Calculated properties

compound; space group; system; theory; remark; result
(110) defect spinel Ti3Zn2O8 surface; -; -; r2SCAN; -; ionization energy 7.93 eV
(11-20) PbGaPt4Y2 surface; #164; -; PBEsol; -; electron work function 4.00 eV
SnTiO4; #51; ion: O, by: vacancy, directions: 1; a search for hops corrected in HSE06 (with a learned potential, which alone relaxed some or all structures); -; Em(V_O) along the lowest-barrier path (HSE06) 0.10 eV
Mg2SeS; R-3m; -; r²SCAN+rVV10; -; cell volume per atom 18.9 A^3/atom
Tm5RbS8; #12; -; DD-r²SCANH; 4f levels left out; bandgap difference (lowest direct − fundamental, DD-r2SCANH) 0.13 eV
Ca3As2S6; P-1; -; r2SCAN; -; "CB to CB+1 separation ΔE at the CBM k-point 0.53 eV; smallest energy separation to the next band among states near the valence band maximum 0.68 eV; smallest principal effective mass of holes 0.63 m0; mh* along the heaviest direction 1.53 m0; magnitude of the exchange splitting of the valence band edge 0.00 eV; splitting between the top two valence bands at the VBM 0.79 eV"
Sc2In2N; R-3m; (10-14) surface; r2SCAN; -; specific surface energy 0.91 J/m2
(31-2) InSc2Au2AgO6 surface; #12; -; r2SCAN; -; specific surface energy 0.81 J/m2